First-principles data

DD-RSH-CAM gives a copper substitutional on cadmium in wurtzite CdS (remark: this charge state isn't settled) a nearest-neighbour Cu–S distance, charge state +2 of 2.28 Å, a Δr(Cu) from the lattice site, q = +2 of 0.33 Å, a nearest-neighbour Cu–S distance, charge state 0 of 2.35 Å, a Δr(Cu) from the lattice site, q = 0 of 0.03 Å, a nearest-neighbour Cu–S distance, charge state -1 of 2.37 Å and a Δr(Cu) from the lattice site, q = -1 of 0.03 Å.